Computed values

DFT-PBE predicts that Sc₃Mg in P6₃/mmc has a mean atomic volume of 24.2 Å³ per atom.
DFT-r2SCAN gives ThCoAl2P in I4mm a mean atomic volume of 17.4 Å³ per atom.
r2SCAN+U predicts that Fe₂ScF₉ in P-3m1 has a mean atomic volume of 15.0 Å³ per atom.
DFT-r2SCAN gives CaMgSiH in Pnma a mean atomic volume of 17.1 Å³ per atom.
DFT-r2SCAN gives Hf2FeSi2 in C2/m a mean atomic volume of 15.7 Å³ per atom.
DFT-r2SCAN gives ScCoBe in Cmcm a mean atomic volume of 13.1 Å³ per atom.
DFT-r2SCAN predicts that MgCdS2 in P213 has a mean atomic volume of 22.0 Å³ per atom.
DFT-r2SCAN gives Cu₂O(SeO₃) in C2/m a mean atomic volume of 14.6 Å³ per atom.
DFT-r2SCAN gives CaPbF₄ in P4/mmm a mean atomic volume of 15.3 Å³ per atom.
DFT-r2SCAN predicts that Ho₅In₃ in P6₃/mcm has a mean atomic volume of 28.5 Å³ per atom.
DFT-PBE gives Hf₂NbN₂ in I4/mmm a mean atomic volume of 13.4 Å³ per atom.
DFT-PBE predicts that Rb₃P in P6₃/mmc has a mean atomic volume of 42.2 Å³ per atom.
DFT-r2SCAN gives Mg₂MnH₇ in Imm2 a mean atomic volume of 7.2 Å³ per atom.
DFT-r2SCAN gives KRuF₆ in R-3 a mean atomic volume of 14.5 Å³ per atom.
DFT-r2SCAN gives KMgZr₂F₁₁ in Cm a mean atomic volume of 14.4 Å³ per atom.
DFT-r2SCAN gives MgNi₄Si in Cmmm a mean atomic volume of 12.4 Å³ per atom.